Simulation summary

At the r2SCAN level, RuIrO4 (#113) ((110)-plane biaxial strain: -1.5%) shows a DOS within ~0.4 eV of EF of 0.448 states/eV per atom, an energy difference ΔE with respect to the unstrained lattice of 11.51 meV atom⁻¹ and a mean in-plane stress σ∥ (positive = tensile) of -11.59 GPa.

According to PBE, Ru3AuAlB7 (Pm) has a DOS within ~0.4 eV of EF of 0.273 states/eV per atom.

According to MS2, Sc3NiSi3 (C2/m) (-4.5% biaxial strain in the (001) plane) has a DOS within ~0.4 eV of EF of 0.549 states/eV per atom.

According to PBE, MnFePtNi (#25) ((010)-plane biaxial strain: +2%) (remark: doubtful) has a DOS within ~0.4 eV of EF of 0.935 states/eV per atom, a maximum site-projected spin moment of 3.539 μB, an energy difference ΔE with respect to the unstrained lattice of 4.256 meV atom⁻¹ and a mean in-plane stress σ∥ (positive = tensile) of 2.598 GPa.